| Compound | Symmetry | Method | Result |
|---|---|---|---|
| ilmenite-type LiTaO3 | R-3 | DFT (PBEsol) | C<sub>44</sub> 23.96 GPa |
| In<sub>2</sub>SbP | P3m1 | SevenNet-0 (machine-learned potential) | C<sub>44</sub> 9.07 GPa; Poisson's ratio (Voigt–Reuss–Hill average) 0.363; longitudinal sound speed in the polycrystalline material 3.217 km/s; transverse acoustic velocity v<sub>T</sub> in polycrystalline form 1.490 km/s; Debye temperature from elastic wave velocities 158.4 K |